Au8AgSn2 (space group C2/m), uniaxial strain ε = -0.5% along [100]; PBEsol; density of electronic states g(E) within roughly 0.4 eV on either side of the Fermi level: 0.294 states/eV per atom; strain-induced change in total energy: 0.070 meV/atom; uniaxial stress (+ tensile, − compressive): -0.284 GPa
OI-HfO2, +1.5% [001]/[010] shear strain; PET-OMAD-S (machine-learned potential); strain-induced change in total energy: 1.031 meV/atom; τ: 2.014 GPa
Hf2CrZn (space group P4/mmm); PBEsol; bulk modulus K: 135 GPa
Ga7AlN8 (space group Cm), under 8 GPa; PBEsol; mh* (harmonic average over directions): 0.557 m_0
Cs3TiF6 (space group I4/mmm); r2SCAN; formation energy per atom: -3.25 eV per atom
HfZrV2Se8 (space group P2/m), under 4 GPa; r2SCAN+D3(BJ); total magnetic moment per atom: 0.18 μB per atom
NiPd3InBi (space group P3m1); vdW-DF2; density of electronic states g(E) within roughly 0.2 eV on either side of the Fermi level: 0.557 states/eV per atom
ZnAl2SnN4 (space group Pm); PET-MAD-S 1.6 (machine-learned potential); mean atomic volume: 11.9 A^3/atom
TlCdCrBr6 (space group P312), in the TlCdCrCl6 lattice; rSCAN; maximum local spin moment: 2.797 μ_B
CdScPS (space group R3m); PET-OMAD-S (machine-learned potential); bulk modulus K: 64 GPa
RuCoCuAl (space group P4mm), +1.5% shear strain between [001] and [110]; LDA; total magnetic moment per atom: 0.36 μB per atom
CrNb2CN2 (space group I4/mmm); optB88-vdW; density of electronic states g(E) within roughly 0.2 eV on either side of the Fermi level: 0.415 states/eV per atom; spin polarization near EF: 2.93 %; maximum local spin moment: 1.757 μ_B